DFT results

Ag₂AsSe₃ (Imm2)
functional: r2SCAN+rVV10
modulus of rigidity: 7 GPa
Young's modulus: 20 GPa

Tl2CuBr4 (P4/mmm)
functional: DFT (r2SCAN)
atomic volume: 35 Å³/atom

Mn₃Ga₄ (C2/m)
functional: r2SCAN+DMFT at 600 K with a fixed double counting, paramagnetic, with an assumed rate for phonons
electrical resistivity at 600 K from dynamical mean-field theory: 181 μΩ cm
thermopower at 600 K from DMFT: -1 uV/K

NiIrB (P2₁/m)
functional: DFT (r2SCAN)
spin polarization P of the electric current (P < 0 for minority spin): 0.00 %
ħω_p (minimum over directions): 4.25 eV
maximum directional plasma frequency ω_p,max: 6.82 eV
resistivity × mean free path (ρλ): 8.2 10⁻¹⁶ Ω m²
ρλ figure of merit along the optimum axis: 6.1 10⁻¹⁶ Ω m²
ρ_0λ along the worst transport axis: 12.3 10⁻¹⁶ Ω m²

Sn5SbTe4 (I4/mmm)
functional: r2SCAN+rVV10
theoretical energy band gap: 0.0 eV

MoIn₄ (Im3̄m)
functional: r2SCAN+rVV10
atomic volume: 25 Å³/atom

orthorhombic ZnSiN₂ (Pna2₁), temperature: 300
functional: hybrid DFT (HSE06)
maximum directional lattice thermal conductivity κ_lat at room temperature (BTE with HSE06 force constants): 61.07 W/(m K)
isotropic average of κ_l at room temperature in the absence of isotopic disorder (HSE06 Boltzmann transport calculation): 56.67 W/(m K)
4-phonon scattering normalised by total scattering for heat-transporting modes at room temperature (phonon Boltzmann equation, HSE06 hybrid DFT): 3.4 %
thermal-conductivity-weighted median phonon mean free path at room temperature from HSE06 BTE calculations: 693.7 nm
κ_lat (a axis, 300 K, HSE06 BTE): 51.24 W/(m K)
lattice contribution to the thermal conductivity along b at room temperature (Boltzmann transport, HSE06 hybrid functional): 52.09 W/(m K)

In₃Te₂S₂ (C2/m)
functional: r2SCAN+rVV10
modulus of rigidity: 23 GPa
Young's modulus: 59 GPa